DFT results

Compound	Space group	Method	Cell volume per atom [Å^3/atom]
YBiS (yttrium bismuth sulfide)	P4/nmm	DFT (PBEsol)	24.7
Co2PdSi2 (cobalt palladium silicide)	P4/mbm	PET-OMat-S (machine-learned potential)	11.9